Calculated properties

According to HSE06, orthorhombic TbIr₂B₂ in Fddd has a magnetic moment per atom of 1.25 μB/atom.

At the optB86b-vdW level, the tetragonal MgMnP (100) surface in P4/nmm (9.3 Å thick film) shows a magnetic moment per atom of 0.86 μB/atom.